When the reaction Ir(CH2CHCHCH2)Cp(g) + 5/4 NH3(g) → Ir(s) + 3/4 CpH(g) + CH2CHCHCH2(g) + 5/4 HCN(g) + 3/2 H2(g) is calculated with rev-vdW-DF2 (remark: this method missed its lab check, putting depositions too far uphill), the ΔE$_{elec}$ of reaction is 1.88 eV, the Gibbs free energy change at 200 °C for gaseous reactants and products each at 1 bar is -0.23 eV, the Gibbs free energy change at 300 °C for gaseous reactants and products each at 1 bar is -0.58 eV and the Gibbs free energy change at 400 °C for gaseous reactants and products each at 1 bar is -0.93 eV. When the reaction Rh(hfac)(CO)2(g) + 1/2 BH3(g) → Rh(s) + 1/2 BH2OC(CF3)(CHC(CF3)(O))(g) + 1/2 Hhfac(g) + 2 CO(g) (Hhfac: hexafluoroacetylacetone (enol), hfac: hexafluoroacetylacetonate) is calculated with r²SCAN+rVV10//rev-vdW-DF2 (remark: this method missed its lab check, putting depositions too far uphill), the ΔE$_{elec}$ of reaction is 0.50 eV, the Gibbs free energy change at 200 °C for gaseous reactants and products each at 1 bar is -0.59 eV, the Gibbs free energy change at 300 °C for gaseous reactants and products each at 1 bar is -0.80 eV and the Gibbs free energy change at 400 °C for gaseous reactants and products each at 1 bar is -1.01 eV. We ran r²SCAN+rVV10//rev-vdW-DF2 on the reaction MoOCl4(g) + 2 NH3(g) → Mo(s) + N2(g) + 4 HCl(g) + H2O(g) (remark: this method missed its lab check, putting depositions too far uphill) and found that its ΔE$_{elec}$ of reaction is 2.68 eV, its Gibbs free energy change at 200 °C for gaseous reactants and products each at 1 bar is 0.33 eV, its Gibbs free energy change at 300 °C for gaseous reactants and products each at 1 bar is -0.07 eV and its Gibbs free energy change at 400 °C for gaseous reactants and products each at 1 bar is -0.47 eV. We ran r²SCAN+rVV10//rev-vdW-DF2 on the reaction Ni(iPr-amd)2(g) + 2 SiH4(g) → NiSi2(s) + 2 CH3CH(CH3)NCHCH3(g) + 2/3 CH3CHCH2(g) + 2 CH3CN(g) + 5 H2(g) (iPr-amd: N,N'-diisopropylacetamidinate) (remark: this method missed its lab check, putting depositions too far uphill) and found that its ΔE$_{elec}$ of reaction is 1.76 eV, its Gibbs free energy change at 200 °C for gaseous reactants and products each at 1 bar is -3.66 eV, its Gibbs free energy change at 300 °C for gaseous reactants and products each at 1 bar is -4.64 eV and its Gibbs free energy change at 400 °C for gaseous reactants and products each at 1 bar is -5.62 eV. When the reaction Ti(CH3)Cl3(g) + 9/2 [Al(CH3)2Cl]2(g) → Al3Ti(s) + 6 Al(CH3)Cl2(g) + 13 CH3(g) is calculated with optB88-vdW//rev-vdW-DF2 (remark: this method missed its lab check, putting depositions too far uphill), the ΔE$_{elec}$ of reaction is 28.86 eV, the Gibbs free energy change at 200 °C for gaseous reactants and products each at 1 bar is 17.90 eV, the Gibbs free energy change at 300 °C for gaseous reactants and products each at 1 bar is 15.92 eV and the Gibbs free energy change at 400 °C for gaseous reactants and products each at 1 bar is 13.96 eV. We ran rev-vdW-DF2 on the reaction 1/2 [CoCl2]2(g) + 3/2 Si2H6(g) → CoSi2(s) + SiCl2(g) + 9/2 H2(g) (remark: this method missed its lab check, putting depositions too far uphill) and found that its ΔE$_{elec}$ of reaction is -2.88 eV, its Gibbs free energy change at 200 °C for gaseous reactants and products each at 1 bar is -4.69 eV, its Gibbs free energy change at 300 °C for gaseous reactants and products each at 1 bar is -5.02 eV and its Gibbs free energy change at 400 °C for gaseous reactants and products each at 1 bar is -5.36 eV. When the reaction 3 Rh(CH2CHCH2)(CO)2(g) + 4 SiH4(g) → Rh3Si4(s) + 3 CH3CHCH2(g) + 6 CO(g) + 13/2 H2(g) is calculated with optB88-vdW//rev-vdW-DF2 (remark: this method missed its lab check, putting depositions too far uphill), the ΔE$_{elec}$ of reaction is -3.16 eV, the Gibbs free energy change at 200 °C for gaseous reactants and products each at 1 bar is -8.40 eV, the Gibbs free energy change at 300 °C for gaseous reactants and products each at 1 bar is -9.43 eV and the Gibbs free energy change at 400 °C for gaseous reactants and products each at 1 bar is -10.47 eV. When the reaction 3 Ir(CH2CHCH2)(CO)3(g) + SiH2Cl2(g) → Ir3Si(s) + 3/2 CH3CHCH2(g) + 3/2 CH2CCH2(g) + 9 CO(g) + 2 HCl(g) is calculated with rev-vdW-DF2 (remark: this method missed its lab check, putting depositions too far uphill), the ΔE$_{elec}$ of reaction is 6.91 eV, the Gibbs free energy change at 200 °C for gaseous reactants and products each at 1 bar is -0.50 eV, the Gibbs free energy change at 300 °C for gaseous reactants and products each at 1 bar is -1.90 eV and the Gibbs free energy change at 400 °C for gaseous reactants and products each at 1 bar is -3.28 eV. When the reaction Ru(acac)2(CO)2(g) + 6 NH3(g) → Ru(s) + 6 HCN(g) + 6 CO(g) + 13 H2(g) (acac: acetylacetonate) is calculated with optB88-vdW//rev-vdW-DF2 (remark: this method missed its lab check, putting depositions too far uphill), the ΔE$_{elec}$ of reaction is 20.59 eV, the Gibbs free energy change at 200 °C for gaseous reactants and products each at 1 bar is 5.31 eV, the Gibbs free energy change at 300 °C for gaseous reactants and products each at 1 bar is 2.82 eV and the Gibbs free energy change at 400 °C for gaseous reactants and products each at 1 bar is 0.32 eV. When the reaction MoCl5(g) + Si2Cl6(g) + 11/2 H2(g) → MoSi2(s) + 11 HCl(g) is calculated with rev-vdW-DF2 (remark: this method missed its lab check, putting depositions too far uphill), the ΔE$_{elec}$ of reaction is 3.60 eV, the Gibbs free energy change at 200 °C for gaseous reactants and products each at 1 bar is 1.19 eV, the Gibbs free energy change at 300 °C for gaseous reactants and products each at 1 bar is 0.69 eV and the Gibbs free energy change at 400 °C for gaseous reactants and products each at 1 bar is 0.20 eV. We ran optB88-vdW//rev-vdW-DF2 on the reaction 6 Al(C2H5)3(g) + Ru(CO)4(g) → RuAl6(s) + 9 C2H4(g) + 9 C2H6(g) + 4 CO(g) (remark: this method missed its lab check, putting depositions too far uphill) and found that its ΔE$_{elec}$ of reaction is 1.68 eV, its Gibbs free energy change at 200 °C for gaseous reactants and products each at 1 bar is -7.73 eV, its Gibbs free energy change at 300 °C for gaseous reactants and products each at 1 bar is -9.56 eV and its Gibbs free energy change at 400 °C for gaseous reactants and products each at 1 bar is -11.34 eV. When the reaction 3 Ir(s) + SiH(CH3)3(g) → Ir3Si(s) + 1/2 C(s) + 5/2 CH4(g) is calculated with r²SCAN+rVV10//rev-vdW-DF2 (remark: not checked against measurements), the ΔE$_{elec}$ of reaction is -1.91 eV, the Gibbs free energy change at 200 °C for gaseous reactants and products each at 1 bar is -2.64 eV, the Gibbs free energy change at 300 °C for gaseous reactants and products each at 1 bar is -2.79 eV and the Gibbs free energy change at 400 °C for gaseous reactants and products each at 1 bar is -2.94 eV. When the reaction 3 NiCp(NO)(g) + SiCl4(g) + 7/2 H2(g) → Ni3Si(s) + 3 CpH(g) + 3 NO(g) + 4 HCl(g) is calculated with optB88-vdW//rev-vdW-DF2 (remark: this method missed its lab check, putting depositions too far uphill), the ΔE$_{elec}$ of reaction is 4.35 eV, the Gibbs free energy change at 200 °C for gaseous reactants and products each at 1 bar is 2.21 eV, the Gibbs free energy change at 300 °C for gaseous reactants and products each at 1 bar is 1.76 eV and the Gibbs free energy change at 400 °C for gaseous reactants and products each at 1 bar is 1.31 eV. When the reaction W(C$_{6}$H$_{6}$)$_{2}$(gas) + 2 SiH$_{3}$N(CH$_{3}$)$_{2}$(gas) ⟶ WSi$_{2}$(solid) + 2 CH$_{3}$NCH$_{2}$(gas) + 6 C$_{2}$H$_{2}$(gas) + 4 H$_{2}$(gas) is calculated with optB88-vdW//rev-vdW-DF2 (remark: this method missed its lab check, putting depositions too far uphill), the ΔE$_{elec}$ of reaction is 13.41 eV, the Gibbs free energy change at 200 °C for gaseous reactants and products each at 1 bar is 5.93 eV, the Gibbs free energy change at 300 °C for gaseous reactants and products each at 1 bar is 4.58 eV and the Gibbs free energy change at 400 °C for gaseous reactants and products each at 1 bar is 3.21 eV.